We ran CHGNet 0.3.0 (machine-learned potential) on Pb4SnS2Se3 [R-3m] ((0001) biaxial strain, ε = -1%) and found that its energy relative to the unstrained cell is 0.348 meV/atom and its mean in-plane stress, positive in tension is -0.194 GPa. We ran PBEsol on orthoenstatite magnesium metasilicate ([010], [001] shear strain component = +1.5%) and found that its energy relative to the unstrained cell is 0.561 meV/atom and its shear stress is 1.147 GPa. When Ta2W3 [R-3m] (-4.5% uniaxial strain along [0001], other dimensions held) is calculated with EAM (force field), the energy relative to the unstrained cell is 51.48 meV/atom and the uniaxial stress, positive in tension is -23.79 GPa. When Hf2Ti2NbN5 [R-3m] ((0001) biaxial strain, ε = +1.2%) is calculated with PET-MAD-S 1.6 (machine-learned potential), the energy relative to the unstrained cell is 3.265 meV/atom and the mean in-plane stress, positive in tension is 4.076 GPa. We ran SevenNet-0 (machine-learned potential) on ordered GeSe0.5Te0.5 [Cm] ((001) biaxial strain, ε_∥ = +3%, ε_⊥ = 0) and found that its energy relative to the unstrained cell is 8.101 meV/atom and its mean in-plane stress, positive in tension is 1.503 GPa. We ran MACE-MPA-0 (machine-learned potential) on LaNa2BiS4 [P-1] (uniaxially strained by -1% along [001]) and found that its energy relative to the unstrained cell is 0.366 meV/atom and its uniaxial stress, positive in tension is -0.476 GPa. When Cu2HgSiO4 [Pmn21] (uniaxial strain ∥ [010]: -2.25%, transverse dimensions constant) is calculated with r2SCAN, the energy relative to the unstrained cell is 2.726 meV/atom and the uniaxial stress, positive in tension is -2.789 GPa. When gamma-gallium selenide (uniaxial strain ∥ [1-100]: +2.4%, transverse dimensions constant) is calculated with LDA, the energy relative to the unstrained cell is 4.088 meV/atom and the uniaxial stress, positive in tension is 2.215 GPa. We ran r2SCAN on Nb5Te4 [I4/m] (uniaxial strain ∥ [001]: +3%, transverse dimensions constant) (remark: doubtful) and found that its energy relative to the unstrained cell is 3.573 meV/atom. When tetragonal strontium titanate [I4/mcm] ((110) biaxial strain, ε = +1.5%) is calculated with WC, the energy relative to the unstrained cell is 6.286 meV/atom and the mean in-plane stress, positive in tension is 5.530 GPa. When HfZrO4 [I41/a] (-1% biaxial strain in the (001) plane) is calculated with MACE-MPA-0 (machine-learned potential), the energy relative to the unstrained cell is 3.944 meV/atom and the mean in-plane stress, positive in tension is -5.549 GPa. We ran r2SCAN on epsilon-Au3In ((001) biaxial strain, ε_∥ = +2.25%, ε_⊥ = 0) (remark: doubtful) and found that its energy relative to the unstrained cell is 15.39 meV/atom. We ran CHGNet 0.3.0 (machine-learned potential) on CsInI3 [R-3] ((0001) biaxial strain, ε = +0.75%) and found that its energy relative to the unstrained cell is 0.137 meV/atom and its mean in-plane stress, positive in tension is 0.058 GPa. We ran LDA on FePdS2 [P-6m2] (-2% uniaxial strain along [0001]) (remark: doubtful) and found that its energy relative to the unstrained cell is 8.134 meV/atom and its uniaxial stress, positive in tension is -9.458 GPa. When Ba2SnIn [Cm] (-3% uniaxial strain along [100]) is calculated with PET-MAD-S 1.6 (machine-learned potential), the energy relative to the unstrained cell is 4.166 meV/atom and the uniaxial stress, positive in tension is -0.979 GPa. When TiSiGe [Fdd2] (uniaxial strain ∥ [100]: +3%, transverse dimensions constant) is calculated with LDA (remark: doubtful), the energy relative to the unstrained cell is 10.36 meV/atom. When ordered Hg0.4Zn0.6Te [I-4m2] ((001) biaxial strain, ε = -3%) is calculated with r2SCAN, the energy relative to the unstrained cell is 10.52 meV/atom and the mean in-plane stress, positive in tension is -1.813 GPa. We ran r²SCAN+D3(BJ) on CH3N3O2S [P-1] (+1% uniaxial strain along [001]) and found that its energy relative to the unstrained cell is -0.003 meV/atom and its uniaxial stress, positive in tension is 0.057 GPa. When RuPd3Ge2Si2 [P4mm] ((001) biaxial strain, ε = -0.75%) is calculated with MACE-MPA-0 (machine-learned potential), the energy relative to the unstrained cell is 0.964 meV/atom and the mean in-plane stress, positive in tension is -1.410 GPa. We ran PET-OMat-S (machine-learned potential) on AuZn5 [P21/m] (-2.25% biaxial strain in the (010) plane) and found that its energy relative to the unstrained cell is 4.016 meV/atom and its mean in-plane stress, positive in tension is -1.858 GPa. When L21 TaCo2Al ((001) biaxial strain, ε = -0.5%) is calculated with EAM (force field), the energy relative to the unstrained cell is -0.062 meV/atom and the mean in-plane stress, positive in tension is 0.180 GPa. When Rb2CoF4 [I4/mmm] (uniaxially strained by +2% along [110]) is calculated with r2SCAN (remark: doubtful), the energy relative to the unstrained cell is 1.352 meV/atom. We ran PBEsol on Sc5Ge3 [P63/mcm] (+3% biaxial strain in the (0001) plane) and found that its energy relative to the unstrained cell is 25.07 meV/atom and its mean in-plane stress, positive in tension is 6.452 GPa. When Ca2PbCl6 [P-31m] ((0001) biaxial strain, ε = +0.75%) is calculated with PET-OMAD-S+D3(BJ) (machine-learned potential), the energy relative to the unstrained cell is 0.407 meV/atom and the mean in-plane stress, positive in tension is 0.325 GPa.